Simulation summary

Task: estimate the r2SCAN meta-GGA result for copper substituting for aluminum in zinc-blende aluminum arsenide (space group F-43m, cubic) (charge -2).
Answer: on-site force constant of Cu (in any direction) 5.4 eV/Å²